Simulation summary

Within r²SCAN shifted to the HSE06 gap, BiO₆PdSb [P312] is found to have a static index of refraction (electronic only) of 2.51, a high-frequency dielectric constant of 6.32, a refractive index at 589 nm of 2.79, a long-wavelength refractive-index anisotropy of 0.082, a refractive-index anisotropy at 589 nm of 0.055 and a photon energy hν at the 1 per micron onset of direct absorption of 2.59 eV.
Within r²SCAN+rVV10 shifted to the HSE06 gap, AuBr₂ClCs₄ [P2/m] is found to have a static index of refraction (electronic only) of 1.75, a high-frequency dielectric constant of 3.05, a refractive index at 589 nm of 1.80, a long-wavelength refractive-index anisotropy of 0.002, a refractive-index anisotropy at 589 nm of 0.005 and an Abbe number of 18.